Calculated properties

FeSi-type MnSi was studied in LAK, where its magnetic moment equals 1.0 μB per atom. Experimentally, MnSi (P213) has a saturation moment per atom of 0.2 μB (B20, spontaneous moment per Mn; helimagnetic in zero field).
DyRuSi in Pnma (on the lattice of DyCoSi) was studied in PBE, where its magnetic moment equals 1.7 μB per atom.